First-principles data

We ran DFT-PBE on titanium copper antimonide (Ti2CuSb3) (P-4m2) and found that its bulk modulus is 94 GPa. When TlLuS2 (R-3m) is calculated with r2SCAN+rVV10, the bulk modulus is 55 GPa. We ran DFT-r2SCAN on nickel molybdenum nitride (NiMoN2) (P6_3/mmc) and found that its bulk modulus is 285 GPa. When Ga2Te5 (I4/m) (no spin) is calculated with DFT-r2SCAN, the bulk modulus is 19 GPa.